{"formula": "Hf4NiPt3", "sg": "Pm", "xc": "r2SCAN", "mean Bader charge (Hf) [e]": 1.75, "mean Bader charge (Ni) [e]": -1.19, "mean Bader charge (Pt) [e]": -1.94}
{"formula": "BrF4NO2", "sg": "Pnma", "xc": "r²SCAN+rVV10", "mean Bader charge (N) [e]": 1.05, "mean Bader charge (Br) [e]": 2.34, "mean Bader charge (O) [e]": -0.56, "mean Bader charge (F) [e]": -0.57}